Simulation summary

| compound | space group | system | method | remark | result |
|---|---|---|---|---|---|
| Cu2BeSiTe4 | I-42m | - | HSE06+D3 | - | volume 23.9 Å³ per atom |
| Ti2CuZnSi2 | Pmn21 | (120) surface | DFT (r2SCAN) | - | work function 4.55 eV |
| Cu3AuO4(10-11) | P-6m2 | - | DFT (r2SCAN) | - | surface energy 1.00 J/m² |
| Na7Cu3HgP4 | P1 | - | DD-r²SCANH with spin-orbit coupling | - | excess of the least direct gap over the band gap by DD-r2SCANH 0.17 eV |
| La3AsTe3 | R3c | face: (1 1 0), atoms: as cut | a search for surface states (r²SCAN+rVV10) | - | calculated part of the gap that surface states fill 0.15 eV; calculated reach of filled surface states into the gap 0.15 eV; calculated reach of empty surface states into the gap 0.00 eV |
| ZrNbGa4 | C2/m | - | DFT (r2SCAN) | - | density 7.60 g/cm³; energy above competing phases 29 meV/atom; cohesive energy 4.39 eV/atom; states at Fermi level 0.24 per eV per atom |
| Fe3Al2Si4 | Cmcm | (150) surface, no spin | DFT (r2SCAN) | - | surface energy 1.98 J/m² |
| Ga5AlSb5As(01-11) | P3m1 | - | r²SCAN+rVV10 | - | surface energy 0.73 J/m² |
| Ir3BeSi2(0001) | P-3m1 | - | DFT (r2SCAN) | - | surface energy 0.12 J/m² |
| MnNi2Al3 | P-3m1 | - | DFT (r2SCAN) | - | bulk modulus 142 GPa |
| Ag3TaSe4 | I-42m | - | hybrid DFT (HSE06) | - | calculated least direct gap 2.01 eV; calculated band gap with spin-orbit coupling 1.57 eV |
| Mg5TeSe3S | P1 | - | DD-r²SCANH with spin-orbit coupling | - | calculated band gap 4.24 eV |
| IrSnGe3 | P3121 | - | DFT (r2SCAN) | - | net moment 0.00 μB per atom |
| Re3TcC2 | Pmn21 | - | DFT (r2SCAN) | - | density 16.45 g/cm³; energy above competing phases -4 meV/atom; cohesive energy 7.44 eV/atom; states at Fermi level 0.25 per eV per atom |
| NbSb3O8 | Pc | - | DFT (r2SCAN) | - | volume 13.4 Å³ per atom |
| AlCr2VO6 | R3 | - | DFT (r2SCAN) | - | energy of formation -2.68 eV per atom |
| Sc3Hf2TiC4 | C2/m | - | a learned potential, on a structure that the potential relaxed and DFT didn't | - | volume by a learned potential, on a structure that it relaxed and DFT didn't 14.66 Å³ per atom; formation energy by a learned potential, on a structure that it relaxed and DFT didn't -0.743 eV per atom; energy above rivals by a learned potential, on a structure that it relaxed and DFT didn't 70 meV per atom |
| CrB2O6 | I-42m | (111) surface, no spin | r²SCAN+rVV10 | may be polar | surface energy 0.30 J/m² |
| NaZr5N7 | Cmcm | - | DFT (r2SCAN) | - | net moment 0.00 μB per atom |
| LaZr2Pt | P42/nbc | - | DFT (r2SCAN) | - | energy of formation -0.48 eV per atom |
| Mn4Co4Rh4SnSb3 | Cmmm | - | DFT (r2SCAN) | - | net moment 1.44 μB per atom |
| Cs2ZrSnTe4 | P2/m | - | r²SCAN+rVV10 | - | shear modulus 19 GPa; Young's modulus 46 GPa |
| CuMn2GaO6 | C2/c | - | r²SCAN+U | - | volume 11.2 Å³ per atom |
| CrMn5RhIr5Pd | P4/mmm | - | DFT (r2SCAN) | - | shear modulus 132 GPa; Young's modulus 326 GPa |